DFT results

According to r²SCAN shifted to the HSE06 gap, Li2AgZrF8 (I-4) has an ordinary index n_o at 589 nm (E ⊥ c) of 1.71 and a n (E ∥ c, λ = 589 nm) of 1.69.

According to r²SCAN shifted to the HSE06 gap, PuMnBaO6 (P-31c) has an ordinary index n_o at 589 nm (E ⊥ c) of 2.35 and a n (E ∥ c, λ = 589 nm) of 2.06.